{"compound": "Sc2AsPO8", "space_group": "I-4m2", "method": "HSEsol", "remark": "doubtful: it includes the strain energy of another functional's geometry", "energy of mixing from ScPO4 and ScAsO4 in the I41/amd structure [meV/atom]": 5.460}